| crystal | symmetry | case | theory | remark | defect formation energy [eV] |
|---|---|---|---|---|---|
| TaN | P-6m2 | neutral N vacancy, removed N referred to the pure element | PBEsol on rescaled r2SCAN geometries | not checked against measurements | 5.0 |